Calculated properties

When orthorhombic CaSbBr (space group Fdd2) is calculated with AM05, the density of states within about 0.2 eV of the Fermi energy is 0.361 states/eV per atom. We ran PBEsol on Sc2O2S (space group P63/mmc) and found that its orientationally averaged effective hole mass (harmonic average) is 0.876 m_0. When vacancy-ordered double perovskite Rb2PtBr6 (space group Fm-3m) (on the lattice of Rb2SeBr6) is calculated with HSE06@PBE, the calculated band gap is 2.35 eV. When cubic ZrO2 (space group Fm-3m) is calculated with r2SCAN, the unit-cell edge length a is 5.092 Å, the theoretical density is 6.199 g/cm3 and the ⟨dNN⟩ is 2.205 Å. Experiment gives it a = 5.07 Å (fluorite) and a density of 5.89 g/cm³ (cubic, single crystal, synthetic gem cubic zirconia).